{"formula": "MgRuAl₁₁", "sg": "C2/m, #12", "xc": "DFT-r2SCAN", "DOS at EF [per eV per atom]": 0.42}
{"formula": "Na₃Sc₂UTe₆", "sg": "C2/m, #12", "xc": "r2SCAN+rVV10", "minimum Sc–Te interatomic distance [Å]": 2.96, "minimum Na–Te interatomic distance [Å]": 3.10, "minimum U–Te interatomic distance [Å]": 3.13}
{"formula": "ZnAl2Te4", "sg": "Fd-3m", "xc": "r2SCAN+rVV10", "Zn 3d PDOS per atom integrated over occupied states": 10, "centre of gravity of the occupied Zn 3d states with respect to the top of the valence band [eV]": -7.11, "Al 3p PDOS per atom integrated over occupied states": 1.9, "Te 5s PDOS per atom integrated over occupied states": 1.7, "centre of gravity of the occupied Te 5s states with respect to the top of the valence band [eV]": -10.96, "Te 5p PDOS per atom integrated over occupied states": 4.5}
{"formula": "MgTa₂Ir₂", "sg": "P4/mbm, #127", "xc": "DFT-r2SCAN", "number of electrons per f.u. not assigned to any atom": 0.08}
{"formula": "Li3NpS4", "sg": "P2/c", "xc": "DFT-r2SCAN", "effective mass of holes in the b direction [m_0]": 1.8, "hole mass parallel to the c-axis [m_0]": 2.7, "hole effective mass along a* [m_0]": 38}
{"formula": "SrCa₂PN", "sg": "P4/mmm, #123", "xc": "DFT-r2SCAN", "DOS effective mass md* of the conduction band [m_0]": 0.39, "effective density of states in the conduction band at 300 K [cm^-3]": 6.2e+18, "energy of the next conduction band above the lowest one [eV]": 0.14, "effective mass of holes [m_0]": 0.36, "hole DOS effective mass [m_0]": 0.39, "valence band effective density of states Nv at 300 K [cm^-3]": 6.2e+18}
{"formula": "HfNb₃C₄", "sg": "Cmmm, #65", "xc": "DFT-r2SCAN", "volume per atom [Å³ per atom]": 12}
{"formula": "K3AgCu2Br8", "sg": "P-3m1", "xc": "r2SCAN+U+rVV10", "magnetization M [μ_B/atom]": 0.0}